tetragonal (P42/nmc) ZrO2 with Bi on 18.8% of the cation sites and compensating vacancies on 4.69% of the O sites, stress-free, one quasi-random Zr26Bi6O61 cell | r²SCAN (remark: the same calculation in r2SCAN+rVV10 missed its lab check; a more distorted form of the stress-free polar phase is lower; the tetragonal cell has distorted in this method) | energy referenced to the polar Pca21 structure -14.8 meV per formula unit
aluminum–scandium co-doped tetragonal Hf0.5Zr0.5O2 (P42/nmc), on 6.25% and 6.25% of cation sites respectively, with 3.12% of O sites vacant as compensation, no applied stress, one SQS realization with cell contents Hf14Zr14Al2Sc2O62 | HSE06 on r2SCAN+rVV10 geometries (remark: the same calculation in r2SCAN+rVV10 missed its lab check; a more distorted form of the stress-free polar phase is lower; the tetragonal cell is distorted, and is tetragonal only on average) | energy referenced to the polar Pca21 structure -32.3 meV per formula unit
monoclinic P21/c HfO2 with 3.12% Ca substitution on the cation sublattice and, on the O sublattice, 1.56% charge-compensating plus 1.56% uncompensated vacancies, no applied stress, one SQS realization with cell contents Hf31CaO62 | GGA-PBEsol (remark: not checked against measurements) | energy referenced to the polar Pca21 structure -48.4 meV per formula unit
antipolar Pbca polymorph of HfO2 co-substituted with gadolinium (12.5% of metal sites) and germanium (6.25% of metal sites) and compensated by oxygen vacancies (3.12% of oxygen sites), no applied stress, one SQS realization with cell contents Hf26Gd4Ge2O62 | DFT-LDA (remark: not checked against measurements; a more distorted form of the stress-free antipolar phase is lower) | energy referenced to the polar Pca21 structure 0.6 meV per formula unit